{"compound": "a-HfO2 with a surface OH coverage of 6.7 per nm²", "system": "reaction O-[C3H9Si]* + Hf(OtBu)4 → O-Hf(OtBu)3* + [C3H9Si]OtBu (Hf(OtBu)4 = tetrakis(tert-butoxo)hafnium) at a full inhibitor layer of (dimethylamino)trimethylsilane (bound by SiMe3(NMe2) + H* → SiC3H9* + C2H7N; 2.5 per nm²), less one molecule per cell,, 1.19 nm² cell, gas at 10 Pa", "method": "transition-state theory on rev-vdW-DF2//r2SCAN+rVV10", "remark": "not checked against measurements; an unconfirmed saddle; crowded by its periodic images; one patch of a glass that a learned potential made; with estimated vibrations", "log10 of the rate constant of the reaction from the adsorbed state in s⁻¹ (250 °C)": -10.5}
{"compound": "bond-breaking attack by two HF on the Si–C bond of the low-k SiOCH model cluster Si(OH)3–CH3 in water", "system": "3 further explicit waters, etchant at 1 mol/L, its parts already together, associative path", "method": "LC-ωPBE-D3(BJ)/SMD//B3LYP-D4", "remark": "this method missed its lab check; the change with temperature is unreliable", "log10 of the Eyring rate per bond in s⁻¹ (80 °C, 1 mol/L of preassociated etchant)": -14.0}
{"compound": "amorphous In-Ga oxide (In:Ga = 1:1)", "system": "O atom (bonded to 1 In and 2 Ga; to 2 In and 2 Ga without the defect; 2.35 Å from the defect) at an O vacancy (charge +2; the missing O was bonded to 3 In and 1 Ga; nearest metals In at 2.2 Å, Ga at 2.3 Å, In at 2.5 Å, In at 2.6 Å and Ga at 3.8 Å)", "method": "LAK on r2SCAN geometries", "remark": "such values missed their lab check; a learned potential made the glass", "quadrupole coupling C_Q of ¹⁷O [MHz]": 3.94}
{"compound": "gas-phase dissociative ionization e⁻ + GaF3(OMe2) → GaF3⁺ + Me2O + 2 e⁻", "method": "ωB97M-V//ωB97X-D3(BJ)", "remark": "not checked against measurements", "thermochemical threshold energy at 0 K [eV]": 15.12}
{"compound": "α-cristobalite SiO2(101) surface with 4.9 F atoms per nm²", "system": "surface O atom (bonded to 2 Si; 1.4 Å below the surface's top heavy atom; one of 4 alike)", "method": "r2SCAN ΔSCF on r2SCAN+rVV10 geometries", "remark": "its lab check passed, but had no case like this", "core-level O 1s binding energy (from the vacuum level, calibrated to one measured line) [eV]": 539.25, "core-level O 1s binding-energy shift (relative to the substrate's own line) [eV]": 0.27, "initial-state part of the O 1s shift (relative to the substrate's own line) [eV]": -0.08, "final-state (screening) part of the O 1s shift (relative to the substrate's own line) [eV]": 0.35}
{"compound": "the gas-phase dissociative electron attachment e⁻ + HfCl3(OPh) → HfCl2(OPh) + Cl⁻", "method": "r2SCAN-D4//ωB97X-D3(BJ)", "remark": "not checked against measurements", "thermochemical threshold energy at 0 K [eV]": 1.71}
{"compound": "ZrO2:Cr (Pca2₁, 6.25% cation-site substitution, 1.56% of O sites vacant for charge balance)", "system": "stress-free, one quasi-random Zr30Cr2O63 cell, uniform polarization reversal through the tetragonal structure", "method": "DFT (LDA)", "remark": "not checked against measurements", "switching barrier [meV per formula unit]": 57.1, "energy of the reversed state relative to the start, with the dopants left in place [meV per formula unit]": 29.3, "spontaneous polarization (half the charge switched along c) [μC/cm²]": 49.6}
{"compound": "gas-phase dissociative ionization e⁻ + GaF3(SMe2) → GaF2(SMe2)⁺ + F + 2 e⁻", "method": "r2SCAN-D4//ωB97X-D3(BJ)", "remark": "not checked against measurements", "thermochemical threshold energy at 0 K [eV]": 12.37}
{"compound": "dissociative electron ionisation of an isolated SiBr4 molecule giving neutral SiBr3, Br⁺ and 2 outgoing electrons", "method": "CCSD(T)//ωB97X-D3(BJ)", "remark": "not checked against measurements", "thermochemical threshold energy at 0 K [eV]": 15.42}
{"compound": "an isolated pair of neutral Cl and Cd atoms", "system": "lowest electronic state found, classical scattering by the repulsive part of the potential, Cd striking Cl at rest, by laboratory energy", "method": "scalar-relativistic r2SCAN", "remark": "not checked against measurements", "nuclear stopping cross section (at 417 eV) [eV Å²]": 611, "nuclear stopping cross section (at 1251 eV) [eV Å²]": 1110, "nuclear stopping cross section (at 4171 eV) [eV Å²]": 1990}
{"compound": "O vacancy near the SiO2/Si0.75Ge0.25(001) interface, with Si0.75Ge0.25 strained to Si", "system": "0.9 Å into the Si0.75Ge0.25 from interface 1, total charge 0, reaction: Si-Si + H2 → Si-H + H-Si", "method": "r2SCAN + transition-state theory with a kT/h prefactor", "remark": "one path at one site in one model; the reactants have a lower arrangement; not checked against measurements", "log10 of the zero-point-corrected forward rate per second (at 125 °C)": -4.8, "log10 of the zero-point-corrected forward rate per second (at 400 °C)": 2.7}
{"compound": "Si–O scission (cluster: Si(CH3)2F-OSiH3, model for: low-k SiCOH, etchant: aq. HF with H3O⁺)", "system": "3 further explicit waters, etchant at 1 mol/L, its parts already together, direct path with no adduct", "method": "ωB97M-V/SMD//B3LYP-D4", "remark": "this method missed its lab check; a lower path may exist", "gas-phase electronic part of the Gibbs energy barrier at 25 °C [kJ/mol]": 10.3, "continuum solvation part of the Gibbs energy barrier at 25 °C [kJ/mol]": 11.2, "zero-point part of the Gibbs energy barrier at 25 °C [kJ/mol]": 11.7, "thermal enthalpy part of the Gibbs energy barrier at 25 °C [kJ/mol]": -1.2, "entropic (-TΔS) part of the Gibbs energy barrier at 25 °C [kJ/mol]": 55.5}
{"compound": "zinc blende ZnO with Sr on 8.33% of the cation sites", "system": "stress-free, one quasi-random Zn44Sr4O48 cell", "method": "DFT-r2SCAN", "remark": "not checked against measurements", "energy relative to the wurtzite phase [meV per formula unit]": 21.4}
{"compound": "amorphous InGaZnO4 (cooled at 270 K/ps)", "system": "O atom (bonded to 2 Ga and 2 Zn at 1.87 to 2.16 Å), defect-free, quenched sample 5", "method": "HSE06 on r2SCAN geometries", "remark": "such values missed their lab check; a learned potential made the glass", "quadrupole coupling C_Q of ¹⁷O [MHz]": -2.70}
{"compound": "perovskite-type SrTiO3 with 2 La and 1 vacancy, both on the Sr sublattice, per 8 formula units", "system": "lowest arrangement found, stress-free, space group P-4m2, pseudocubic axes a ≤ b ≤ c, single domain at 0 K and fixed strain", "method": "r2SCAN+rVV10 with PBEsol's Born charges and ε∞", "remark": "this method missed its lab check; omits the quantum motion that keeps real SrTiO3 non-polar", "permittivity between fields of ±1 MV/cm (along c)": 201, "polarization induced by 1 MV/cm (along c) [μC/cm²]": 17.69, "energy density stored at 1 MV/cm (along c) [J/cm³]": 6.27}
{"compound": "reaction [Hf(OH)6]²⁻ + Cl⁻ + H⁺ ⇌ [HfCl(OH)5]²⁻ + H2O in aqueous solution", "method": "ωB97M-V/C-PCM//B3LYP-D4 with no outer waters and a literature proton hydration energy", "remark": "not checked against measurements, and ωB97M-V/SMD's mean absolute error on binding constants is 8.1 log units", "log10 of the equilibrium constant at 25 °C": 12.9}
{"compound": "amorphous Al2O3 with 7.2 OH per nm²", "system": "reaction [C2H5O]* + Mo(cht)(CO)3 → [C2H5O]Mo(cht)(CO)2* + CO (Mo(cht)(CO)3 = tricarbonyl(cycloheptatriene)molybdenum) at a full inhibitor layer of ethanol (bound by EtOH + OH* → C2H5O* + H2O; 5.4 per nm²), less one molecule per cell,, 1.11 nm² cell, gas at 10 Pa", "method": "transition-state theory on ωB97M-V//r2SCAN+rVV10", "remark": "not checked against measurements; a spectator ligand has slipped on or left its metal; from a constrained structure, not a true saddle; one patch of a glass that a learned potential made; the slab has a lower form; with estimated vibrations", "log10 of the net rate per site in s⁻¹, ignoring competing reactions (150 °C)": -4.5, "log10 of the net rate per site in s⁻¹, ignoring competing reactions (250 °C)": -4.1, "log10 of the net rate per site in s⁻¹, ignoring competing reactions (350 °C)": -3.8}
{"compound": "HfO2:Al (Pca2₁, 6.25% cation-site substitution, 1.56% of O sites vacant for charge balance)", "system": "(111) film at -2% biaxial strain, one quasi-random Hf30Al2O63 cell, uniform polarization reversal with the polar and spacer layers swapping roles", "method": "r2SCAN+rVV10", "remark": "not checked against measurements; the polar phase is strongly distorted", "energy of the reversed state relative to the start, with the dopants left in place [meV per formula unit]": 13.0, "spontaneous polarization (half the charge switched along c) [μC/cm²]": 38.3, "spontaneous polarization (normal to the film) [μC/cm²]": 23.1}
{"compound": "gas-phase dissociative electron attachment e⁻ + Si(OMe)4 → Si(OMe)3 + OCH3⁻", "method": "B2GP-PLYP-D3(BJ)//ωB97X-D3(BJ)", "remark": "not checked against measurements", "thermochemical threshold energy at 0 K [eV]": 3.81}
{"compound": "ordered Sc0.125Al0.875N", "space_group": "Cm", "system": "Ni incorporated on the Sc sublattice, an ordered alloy", "method": "r2SCAN with HSE06 band edges", "remark": "such peaks were too low in GaN; this method missed its lab check on levels", "emission peak if radiative (hole capture at charge -1) [eV]": 2.35}
{"compound": "NH2/NH-terminated amorphous Si3N4 (4.3 NH2/nm², 4.3 NH/nm²)", "system": "reaction [C2H3O2]* + Hf(OtBu)4 → OtBu* + [C2H3O2]Hf(OtBu)3 (Hf(OtBu)4 = tetrakis(tert-butoxo)hafnium) at a full inhibitor layer of acetic acid (bound by AcOH + NH2* → C2H3O2* + NH3; 4.3 per nm²), 1.16 nm² cell", "method": "optB88-vdW//r2SCAN+rVV10", "remark": "not checked against measurements; its edge-sharing tetrahedra may be unusually reactive; one patch of a glass that a learned potential made; the slab has a lower form", "reaction energy (from the separated reactants to the adsorbed products) [eV]": -0.98, "reaction energy (from the separated reactants to the separated products) [eV]": -0.05}
{"compound": "the reaction Cu(acac)2* → Cu(acac)* + acac* on Al-terminated θ-CuAl2(001) precovered with 5.5 C2H5 per nm²", "system": "1.83 nm² cell, acac: acetylacetonate", "method": "harmonic transition-state theory on RPBE//rev-vdW-DF2", "remark": "the surface itself rearranges; the layer rearranges into a higher form than its reference, and a lower one may exist; getting through the layer probably has a higher barrier; may be too fast, as any rise to the separated fragments isn't counted", "log10 of the reaction probability per collision from the gas (300 °C, if the layer doesn't block it)": -38.9}
{"compound": "gas-phase reaction SiI2(CH3)2 → SiI2CH2 + CH4", "method": "r2SCAN+rVV10//PBE0-D3(BJ)", "remark": "the same calculation in ωB97M-V missed its lab check on main-group barriers", "activation enthalpy at 298 K (one step) [kJ/mol]": 363.6}
{"compound": "cleavage of the Ge–Si bond by aqueous F⁻ in the Ge(SiH3)(OH)2-SiH3 cluster model of SiGe", "system": "2 further explicit waters, etchant at 1 mol/L, associative path", "method": "ωB97M-V/SMD//B3LYP-D4", "remark": "this method missed its lab check; the change with temperature is unreliable; ωB97M-V's barriers for Ge and SiGe are far above those from measured etch rates", "Gibbs energy barrier at 80 °C (largest rise from the reactants or any minimum reached first) [kJ/mol]": 116.9, "log10 of the Eyring rate per bond in s⁻¹ (80 °C, 1 mol/L of etchant)": -4.4}